First-principles data

RhSi (Pnma) (0.2 at.% excess Rh) was studied in RPBE + dilute-defect thermodynamics (remark: the same calculation in r2SCAN missed its lab check on diffusion in compounds), where its effective activation energy for Si vacancy-mediated diffusion along the a axis at 300 °C (formation + migration) equals 2.03 eV.

Within RPBE + dilute-defect thermodynamics, CaSi (Cmcm) (0.2 at.% excess Ca) (remark: the same calculation in r2SCAN missed its lab check on diffusion in compounds; a lower path may exist) is found to have an effective activation energy for Si vacancy-mediated diffusion along the a axis at 300 °C (formation + migration) of 3.19 eV, a Q_eff ∥ a (300 °C, Ca antisite-vacancy pair, formation + migration) of 2.19 eV, a Q_eff ∥ a (300 °C, Si antisite-vacancy pair, formation + migration) of 7.55 eV, an effective diffusion activation energy parallel to a at 300 °C, divacancy mechanism, including formation and migration terms of 4.03 eV and an apparent activation energy of a-axis diffusion by the Si interstitial mechanism at 300 °C, including defect formation and migration of 4.05 eV.

Within RPBE + dilute-defect thermodynamics, NbSi2 (P6222) (0.2 at.% excess Si) (remark: the same calculation in r2SCAN missed its lab check on diffusion in compounds) is found to have an effective diffusion activation energy, Si vacancy mechanism, c direction, 300 °C, including vacancy formation and migration of 3.99 eV, an apparent c-axis diffusion activation energy at 300 °C, Nb antisite–vacancy complex mechanism, formation plus migration of 9.68 eV, an effective activation energy of Nb interstitial diffusion along the c axis at 300 °C (formation + migration) of 8.59 eV and an effective activation energy of Si interstitial diffusion along the c axis at 300 °C (formation + migration) of 2.68 eV.

W5Si3 (I4/mcm) (0.2 at.% excess Si) was studied in RPBE + dilute-defect thermodynamics (remark: the same calculation in r2SCAN missed its lab check on diffusion in compounds; a lower path may exist), where its effective activation energy for Si-vacancy-mediated diffusion in the basal plane at 300 °C (formation + migration) equals 6.50 eV, its total effective activation energy Q for diffusion perpendicular to the c axis by the Si antisite/vacancy defect pair at 300 °C, sum of formation and migration terms equals 4.73 eV, its total effective activation energy Q for diffusion perpendicular to the c axis by the W antisite/vacancy defect pair at 300 °C, sum of formation and migration terms equals 7.35 eV and its basal-plane apparent activation energy for diffusion by the W interstitial mechanism at 300 °C, formation plus migration equals 7.03 eV.

Within PBEsol + dilute-defect thermodynamics, ZrSi2 (Cmcm) (0.2 at.% excess Si) (remark: the same calculation in r2SCAN missed its lab check on diffusion in compounds) is found to have an E_a,eff(V_Si, ∥b, 300 °C), formation + migration of 3.48 eV and a Q_eff for Si interstitial-mediated diffusion, ∥ b, 300 °C (E_f + E_m) of 3.58 eV.